| formula | space group | case | lab value | method | remark | specific surface energy [J/m²] |
|---|---|---|---|---|---|---|
| (110) AlCuCo surface | F$\bar{4}$3m, no. 216 | t$_{film}$ = 7.7 Å | - | DFT (LDA) | doubtful: it includes the strain energy of another functional's geometry | 1.1 |
| Hf4PtCd | C2/m | (100) surface, 11.5 Å film | - | DFT (r2SCAN) | doubtful: it includes the strain energy of another functional's geometry | 2.7 |
| (100) ordered Ga$_{0.8}$Al$_{0.2}$N surface | I$\bar{4}$, no. 82 | t$_{film}$ = 10.6 Å | - | DFT-PBE | doubtful: it includes the strain energy of another functional's geometry | 3.3 |
| (100) ordered NbAs$_{0.5}$P$_{0.5}$ surface | Imm2, no. 44 | t$_{film}$ = 6.7 Å | - | PET-OMAD-S (machine-learned potential) | - | 2.5 |
| (010) WTa surface | Cmmm, no. 65 | t$_{film}$ = 6.9 Å | - | DFT (LDA) | doubtful: it includes the strain energy of another functional's geometry | 3.3 |
| (110) zinc blende BiIn surface | - | t$_{film}$ = 9.7 Å | - | SevenNet-0 (machine-learned potential) | - | 0.3 |
| (11$\bar{2}$0) GeSb$_2$Se$_4$ surface | R$\bar{3}$m, no. 166 | t$_{film}$ = 3.8 Å | - | DFT (r2SCAN) | doubtful: it includes the strain energy of another functional's geometry | -0.2 |
| SiO2 | P21 | (100) surface, 4.3 Å film | SiO2 (amorphous): mean surface energy = 0.27 J/m² (surface enthalpy) | PET-OMAD-S (machine-learned potential) | - | 0.6 |
| (11$\bar{2}$0) PtZnAs$_2$ surface | R3m, no. 160 | t$_{film}$ = 4.1 Å | - | SevenNet-l3i5 (machine-learned potential) | - | 0.3 |
| (101) tetragonal Ni$_2$BaAs$_2$ surface | - | t$_{film}$ = 7.7 Å | - | PET-OMat-S (machine-learned potential) | - | 0.5 |
| (010) ordered Ta$_{0.25}$Nb$_{0.75}$O$_2$ surface | Cmmm, no. 65 | t$_{film}$ = 7.0 Å | - | DFT (LDA) | doubtful: it includes the strain energy of another functional's geometry | 1.3 |
| tetragonal BaO2 | I4/mmm | (110) surface, 8.0 Å film | - | DFT-PBEsol | - | 0.4 |
| (100) MgO surface | P4$_2$/mnm, no. 136 | t$_{film}$ = 13.9 Å | MgO (NaCl type, Fm-3m): surface energy = 1.15 J/m² ((100) face) | MACE-MPA-0 (machine-learned potential) | - | 1.0 |
| (010) GeSc$_2$Se$_2$Te$_2$ surface | Imm2, no. 44 | t$_{film}$ = 14.2 Å | - | DFT (r2SCAN) | doubtful: it includes the strain energy of another functional's geometry | 0.3 |
| (11$\bar{2}$0) β-CaGe$_2$ surface | - | t$_{film}$ = 6.0 Å | - | DFT-PBEsol | - | 0.8 |
| (010) Al$_5$PAs$_3$Sb surface | Imm2, no. 44 | t$_{film}$ = 8.2 Å | - | MACE-MPA-0 (machine-learned potential) | - | 0.6 |
| (100) Hf$_3$Ge$_2$ surface | P4/mbm, no. 127 | t$_{film}$ = 7.1 Å | - | PET-OMat-S (machine-learned potential) | - | 2.1 |
| Fe2B | I4/mcm | (101) surface, 8.0 Å film | - | revPBE | doubtful: it includes the strain energy of another functional's geometry | 2.8 |
| VTaC2 | R-3m | (11-20) surface, 9.2 Å film | - | PET-MAD-S 1.6 (machine-learned potential) | - | 3.5 |
| Sr2HfSiO6 | Fm-3m | (110) surface, 5.5 Å film | - | DFT (r2SCAN) | - | 2.4 |
| Zn3S2Se | Imm2 | (100) surface, 5.7 Å film | - | DFT-PBEsol | doubtful: it includes the strain energy of another functional's geometry | 0.6 |
| monoclinic CoGe | C2/m | (100) surface, 5.7 Å film | - | SevenNet-l3i5 (machine-learned potential) | - | 1.6 |
| (110) CoMoSi surface | F$\bar{4}$3m, no. 216 | t$_{film}$ = 9.8 Å | - | DFT-PBE | - | 1.8 |
| D022 VNi3 | I4/mmm | (100) surface, 7.0 Å film | - | DFT-PBEsol | - | 3.0 |
| (110) GaAgCs$_2$F$_6$ surface | Fm$\bar{3}$m, no. 225 | t$_{film}$ = 12.7 Å | - | DFT-PBE | - | 0.3 |
| (110) ordered Hf$_{0.8}$Zr$_{0.2}$C surface | C2/m, no. 12 | t$_{film}$ = 12.3 Å | - | PET-OMAD-S (machine-learned potential) | - | 3.7 |
| (010) ordered TaW$_{0.5}$Mo$_{0.5}$ surface | Immm, no. 71 | t$_{film}$ = 4.6 Å | - | DFT-PBEsol | - | 2.9 |
| Nb2CN | P3m1 | (11-20) surface, 4.9 Å film | - | DFT-PBEsol | - | 1.6 |
| (110) CsCl-type RuHf surface | - | t$_{film}$ = 13.6 Å | - | vdW-DF-cx | - | 2.8 |
| (10$\bar{1}$1) hcp Os surface | - | t$_{film}$ = 12.5 Å | - | PET-OMat-S (machine-learned potential) | - | 3.3 |
| (0001) Ti$_2$O$_3$ surface | R$\bar{3}$c, no. 167 | t$_{film}$ = 6.9 Å | - | PBEsol+D3(BJ) | - | 2.4 |
| AuAl | P21/m | (100) surface, 6.4 Å film | - | PBE+D3(BJ) | doubtful: it includes the strain energy of another functional's geometry | 1.6 |